Computed values

Ti₃Ru (space group Immm, no. 71) by vdW-DF2 -> average DOS within approximately ±0.2 eV of the Fermi level 1.238 states/eV per atom, average Fermi velocity 2.499 10⁵ m/s